Crystal	Space group	Case	Functional	Remark	Result
amorphous In-Ga-Zn oxide (In:Ga:Zn = 2:1:2)	-	Ga atom (bonded to 5 O at 1.88 to 2.05 Å), defect-free, quenched sample 6	r2SCAN with semicore states	such values missed their lab check; a learned potential made the glass	⁷¹Ga NMR quadrupolar coupling parameter C_Q -14.7 MHz
the aqueous oxidation of the Si-Si bond of SiH2-SiH2 in the ring SiH2(SiH2)4 (a cluster model of amorphous silicon) by H2O2	-	3 further explicit waters, etchant at 1 mol/L, an alternative to the lowest path found, one-step oxidation	r2SCAN-D4/SMD//B3LYP-D4	this method missed its lab check	Gibbs energy of activation at 25 °C taken as the largest increase from the reactants or any preceding minimum 84.3 kJ mol⁻¹
ZrN (zirconium nitride)	Fm$\bar{3}$m, #225	rhenium diffusing interstitially	r²SCAN	-	q$_{Bader}$(Re) at the transition state -0.27 e; m_Re at the TS 0 Bohr magnetons; defect relaxation volume in the saddle-point configuration 27.5 Å^3; d$_{min}$(Re-N) at the TS 2.04 Å; d$_{min}$(Re-Zr) at the TS 2.26 Å
RhAl	Pm-3m	Br trapped at a vacancy of Rh, Br next to 8 Al and 6 Rh, including the vacancy's formation, Br taken from Br2 gas, removed Rh referred to the pure element	PBEsol on rescaled r2SCAN geometries	not checked against measurements	E$_{sol}$ (no ZPE) 5.32 eV; ΔE$_{sol}$ (with r2SCAN ZPE correction) 5.33 eV
NiCp(NO) adsorbed on Al-terminated Ni2Al3(10-11)	-	-	rev-vdW-DF2	some starts fell apart, so it may be short-lived	adsorption-induced change in zero-point energy -0.04 eV; net QTAIM charge on the adsorbate -2.70 e; adsorption-induced work function change at a coverage of one adsorbate per 1.21 nm² 0.22 eV; highest harmonic vibrational frequency of the adsorbate 3158 cm-1
CHCHCO* dissociation into C$_{2}$H$_{2}$* and CO* on Ir(100)	-	-	harmonic transition-state theory on r2SCAN+rVV10//rev-vdW-DF2	the same calculation in rev-vdW-DF2 missed its lab check on barriers	200 °C forward rate constant, log10(k/s⁻¹) 12.5; 300 °C forward rate constant, log10(k/s⁻¹) 12.6; 400 °C forward rate constant, log10(k/s⁻¹) 12.6; log10 of the backward rate constant in site⁻¹ s⁻¹ at 300 °C and unit coverages -2.2
pristine Pd(111)	-	C atom (in C2H6Al; bonded to 3 H and Al) of the adsorbed product of the step AlMe3 → AlMe2* + Me*, adsorbate coverage of 0.95 per nm²	PBEsol ΔSCF on r2SCAN+rVV10 geometries	not checked against measurements; the product may have lower forms	C 1s CLS (reference: C bonded to 3 H and Al in TMAl gas, WF of the adsorbate-free surface added) -0.83 eV
interstitial O near the interface of Hf$_{0.5}$Zr$_{0.5}$O$_{2}$/SiO$_{2}$ on Si(001)	-	6.5 Å into the Si from interface 1, the upper (001) face of Si against SiO2, bonded to 2 Si at charge 0	HSE	one site in one model; shallow levels aren't counted	Fermi-level-independent charge state within the band gap of Si 0.00 e
SiO$_{2}$(101) (α-cristobalite, 4.9 single silanols/nm²)	-	reaction Ge-O-H* + Ti(OMe)4 → Ge-O-Ti(OMe)3* + MeOH (next cycle's ligand exchange; following O-H* + GeCl4 → O-GeCl3* + HCl and then O-GeCl3* + H2O → O-GeCl2(OH)* + HCl and then O-GeCl2(OH)* + H2O → O-GeCl(OH)2* + HCl and then O-GeCl(OH)2* + H2O → O-Ge(OH)3* + HCl; the grafted Ge is bonded to one O of the surface), simulation cell of area 1.63 nm²	r2SCAN+rVV10	this method missed its lab check on barriers	E(TS) − E(adsorbed reactants) 0.58 eV; barrier height measured from the separated reactants -1.01 eV; back-reaction barrier from the surface-bound products 0.50 eV; overall ΔE‡ including the desorption step (greatest rise from any state to any that follows it) 0.85 eV
an NbOI2-type monolayer of NbOClI (Cl and I on alternate bridges, with the metals paired across Cl)	-	relaxed from a polar start	PBEsol with spin-orbit coupling	not checked against measurements	theoretical electronic band gap 0.70 eV
monoclinic zirconium dioxide	P2$_{1}$/c, #14	rhodium substitutional on zirconium, charge +1, spin 1, about C1 symmetry, nucleus: O with 1 Rh at 2.14 Å and 3 Zr at 2.17 to 2.45 Å, 2.14 Å from the atom with the most spin	HSE	-	oxygen-17 hyperfine interaction tensor eigenvalue closest to zero 0.47 MHz; intermediate-magnitude principal value of the ¹⁷O hyperfine tensor 1.42 MHz; ¹⁷O A-tensor eigenvalue of largest magnitude -9.11 MHz; core correction A$_{1c}$ to the ¹⁷O Fermi-contact hyperfine coupling 1.82 MHz
a shorted capacitor of wurtzite AlN (0001) between Ti-ended TiN(111) electrodes	-	8 cation planes thick, rock-salt TiN strained to fit the film, abrupt single-domain model, with 2/3 N added for each outermost cation at its top interface, polarized toward the top interface	RPBE on r2SCAN+rVV10 geometries	not checked against measurements; sensitive to spin in the reference capacitor	change in conduction band offset at the top electrode relative to the stoichiometric interface 0.45 eV
the reaction AlH(CH3)2Cl* + Cu* → Al(CH3)2Cl* + CuH* on Al/Cu-terminated θ-CuAl2(101)	-	-	r2SCAN+rVV10//rev-vdW-DF2	this method puts whole depositions too far uphill; a bond is so stretched that an adsorbate may be little more than its pieces	energy of reaction with all species adsorbed separately 0.02 eV
the aqueous cleavage of the Si-Si bond of SiH2F-SiH3 (a cluster model of silicon) by F⁻	-	3 further explicit waters, etchant at 1 mol/L, associative path	ωB97M-V/C-PCM//B3LYP-D4	this method missed its lab check; no saddle was found, so a constrained structure stands in for it	Gibbs free energy of TS3 (Si-O bond formation) relative to the separated reactants at 25 °C 50.4 kJ mol⁻¹
Zn4SeS3	P-43m	interstitial As, an ordered alloy	DD-RSH-CAM	a lower state may be missing; this method missed its lab check	minimum stable charge state -1 e
anatase TiO2 (I41/amd) with Hf on 1.56% of the Ti sites (4.6×10²⁰ cm⁻³)	-	periodic array of neutral dopants, at the undoped r2SCAN lattice, no spin-orbit coupling	TASK on r2SCAN geometries	not checked against measurements	electron–dopant coupling strength (RMS matrix element × cell volume, Δk = 0.66 Å⁻¹, 0.12 eV from the CB edge) 37 eV Å³
the reaction Ti(CH3CH(CH3)O)4* → Ti(CH3CH(CH3)O)3* + CH3CH(CH3)O* on Si/Ti-terminated Ti5Si3(0001)	-	-	harmonic transition-state theory on optB88-vdW//rev-vdW-DF2	the same calculation in rev-vdW-DF2 missed its lab check on barriers; the program warned about an electronic state	200 °C forward rate constant, log10(k/s⁻¹) 9.3; 300 °C forward rate constant, log10(k/s⁻¹) 9.9; 400 °C forward rate constant, log10(k/s⁻¹) 10.4; log10 of the backward rate constant in site⁻¹ s⁻¹ at 300 °C and unit coverages -4.7; log10 of the reactive sticking probability at 300 °C 0.0
m-hafnia	-	complex of a niobium substitutional on hafnium and a silicon substitutional on hafnium, charge -2, spin 1/2, about C1 symmetry, nucleus: Nb with 7 O at 2.09 to 2.30 Å, part of the defect and with the most spin	r2SCAN on HSE06 geometries	transition-metal guests' couplings missed their lab check; may be spin-contaminated; much of the isotropic part may be the PAW potential's error; the PAW potential put a test molecule's isotropic part far off; the orbital term is left out, and may be large; in a test radical the isotropic part was over 25% off the all-electron value	⁹³Nb Fermi contact hyperfine coupling a$_{iso}$ -503 MHz
NbN (niobium nitride)	P$\bar{6}$m2, #187	nickel impurity atoms dissolved, chemical-potential range limited by precipitation of the pure elements or by vacancies forming spontaneously, without other compounds as competing phases	PBEsol on r2SCAN geometries	not checked against measurements	Q$_{int}$ (equilibrium, Nb-rich, from the most stable site) 6.19 eV; Q$_{int}$ (equilibrium, N-rich, from the most stable site) 8.85 eV
GeSi3	P-4m2	interstitial C, an ordered alloy	DD-RSH-CAM	a lower state may be missing; a charge may not be stable; this method missed its lab check	(0/-) charge transition level below the CBM 0.01 eV
O_i near the SiO$_{2}$/Si$_{0.5}$Ge$_{0.5}$(001) interface, Si$_{0.5}$Ge$_{0.5}$ strained to Si	-	0.9 Å into Si$_{0.5}$Ge$_{0.5}$ from interface 2, Si coordination 2 (charge 0) and 2 (charge -2)	TASK	one site in one model; one charge is only metastable; the defect moves or rebonds away from this site; its depth differs with its charge; the same calculation in HSE06 missed its lab check	Fermi level position above the Si$_{0.5}$Ge$_{0.5}$ VBM where the stable charge state changes between 0 and -2 2.19 eV
GaN (gallium nitride)	-	complex of an aluminum substitutional on gallium and a zinc substitutional on gallium, spin state with total moment 1 μB for defect charge 0 and 0 μB for defect charge -1	HSE	-	(0/-) charge transition level above the VBM 0.33 eV; (0/-) charge transition level below the CBM 2.89 eV
amorphous SiO$_{2}$ layer between (110)-oriented molybdenum electrodes with an additional 1.8 oxygen atoms per square nanometre	-	Mo atom (bonded to 1 F at 2.14 Å and 9 Mo at 2.64 to 3.15 Å; bonded to the added F; in the electrode's outer plane) at interstitial F (1.7 Å into the amorphous SiO2 from the electrode's outer plane) in a stack	r2SCAN ΔSCF	atoms' shifts narrowly missed their lab check; one small model of the interface; the stack has a lower, rebuilt form	Mo 3d CLS vs. the same atom with the defect absent 0.26 eV
Ni(PF$_{3}$)$_{4}$(g) = Ni(s) + 4 PF$_{3}$(g)	-	-	r2SCAN+rVV10//rev-vdW-DF2	this method missed its lab check, putting depositions too far uphill	free energy of reaction, ΔG$_{r}$, at 200 °C and a partial pressure of 1 bar for each gas 0.08 eV; free energy of reaction, ΔG$_{r}$, at 300 °C and a partial pressure of 1 bar for each gas -0.40 eV; free energy of reaction, ΔG$_{r}$, at 400 °C and a partial pressure of 1 bar for each gas -0.87 eV
H_i near the interface of Al$_{0.5}$Ga$_{0.5}$N grown pseudomorphically on GaN(0001)	-	6.3 Å into Al$_{0.5}$Ga$_{0.5}$N from interface 1, Ga-face (0001) GaN against Al$_{0.5}$Ga$_{0.5}$N, bonded to 1 Ga + 1 N at charge +1 and to 2 Al + 1 Ga at charge -1	HISS	one site in one model; a metastable level in HSE06; the H stays a proton, with its electrons on the stack's own atoms; its depth differs with its charge; the same calculation in HSE06 missed its lab check	Fermi level position above the GaN VBM where the stable charge state changes between 0 and -1 2.38 eV
a single Ir adatom on Ag(111) under 1.5% of biaxial compression	-	-	RPBE	the same calculation in r2SCAN+rVV10 missed its lab check on metal adatoms; functionals disagree on its spin	E$_{b}$ of the adatom relative to the free atom (negative = bound) -2.590 eV
H-terminated diamond(111) (one H per surface C atom)	-	band of the rock of CH3 bonded to N (mixed with the antisymmetric Hf-N stretch of N bonded to two C and Hf; the 4th highest in wavenumber of 4 such; 3 modes per cell) at the reacting site after the step C-H* + Hf(NMe2)4 → C-Hf(NMe2)3* + HNMe2, simulation cell of 0.9 nm²	r2SCAN+rVV10	not checked against measurements; the product may have lower forms	IR intensity per cell with the field normal to the surface 3.2 km/mol
bare α-Al2O3(0001)	-	reaction AlMe2* → AlMe* + Me* (further dissociation; following AlMe3 → AlMe2* + Me*; the grafted Al is bonded to three O of the surface), 1.37 nm² cell	HSE06-D3(BJ)//r2SCAN+rVV10	not checked against measurements; other bonds change too	ΔE‡_rev 0.44 eV
Cl/Cu(111) at a coverage of 9.1 atoms/nm²	-	recoil ejection of Cl from the surface, outermost Cl atom with 3 Cl-Cu bonds to the surface, 3.021 eV recoil along the outward surface normal, 0.66 nm² cell, 0 K, single trajectory	r2SCAN molecular dynamics	-	restoring force on Cl at 14.62 fs 1.72 eV/Å; restoring force on Cl at 28.21 fs 1.44 eV/Å; restoring force on Cl at 48.31 fs 0.92 eV/Å; restoring force on Cl at 73.52 fs 0.45 eV/Å; restoring force on Cl at 100.31 fs 0.24 eV/Å
aqueous cleavage of the Ge-O bond of GeH2(GeH3)-OH (a cluster model of germanium) by F⁻	-	microsolvated by 3 extra waters, 1 mol/L etchant, associative route	ωB97M-V/C-PCM//B3LYP-D4	this method missed its lab check; the change with temperature is unreliable; rough, as its top isn't a saddle	log₁₀(k$_{TST}$/s⁻¹) per bond (80 °C, [etchant] = 1 M) -2.4
Pca2₁ ZrO$_{2}$ with Ga on 3.12% and V on 3.12% of the cation sites	-	cell and ions relaxed to zero stress, single Zr$_{30}$GaVO$_{64}$ SQS cell	r2SCAN+rVV10	-	density (ρ) 5.949 g/cm^3; ω$_{eff}$ of the polar phonons 286 cm-1
an extra Ta atom in hydrogenated amorphous silicon nitride (SiN:H) with 20% H	-	charge +2, mean over cells' lowest sites	r²SCAN	the glass is a bond-switching model	Bader effective charge of Ta, positive for electron loss 2.07 e; total spin moment M$_{tot}$ 1 Bohr magnetons